rev-vdW-DF2 predicts that the formation of SiN(C(CH3)(NCH(CH3)2))(CH(CH3)2) and atomic iodine from SiIN(C(CH3)(NCH(CH3)2))(CH(CH3)2) on Ni-terminated δ-Ni2Si(100) (all species adsorbed, axes b < a < c) (remark: not checked against measurements; the surface itself rearranges) has a reaction energy E_rxn, non-interacting separate adsorbates of -0.72 eV.
DFT-HSE06 gives Co on Ga's site in wurtzite GaN [P63mc] (charge -1, spin 3/2, about C3v symmetry, nucleus: N with 3 Ga at 1.91 Å and 1 Co at 2.03 Å, 2.03 Å from the atom with the most spin, mean of 4 alike) an isotropic part of the nitrogen-14 hyperfine tensor of 4.60 MHz, an axial part b of the ¹⁴N hyperfine interaction (A∥ = a_iso + 2b) of 0.83 MHz, a ¹⁴N nuclear quadrupole coupling constant of -1.15 MHz, an electric field gradient asymmetry parameter of 0.06, a spin-up minus spin-down electron count in the atom's Voronoi cell of 0.059 electrons and a s-orbital spin population in the atom's PAW sphere of 0.005 electrons.